1. α-cristobalite SiO2(101) with 4.9 F per nm², ligand transfer F* + Al(C2H5)3 → C2H5* + AlF(C2H5)2, which hands C2H5 to a top Si atom (originally bonded to 3 O and 1 F), 1.63 nm² cell: transition-state theory on rev-vdW-DF2//r2SCAN+rVV10 (remark: r2SCAN+rVV10 missed its lab check on barriers; a higher saddle may lie on the way) log10 of the rate constant of crossing the barrier in s⁻¹ (from the adsorbed state, 150 °C) 2.4, log10 of the rate constant of crossing the barrier in s⁻¹ (from the adsorbed state, 250 °C) 4.1, log10 of the rate constant of crossing the barrier in s⁻¹ (from the adsorbed state, 350 °C) 5.3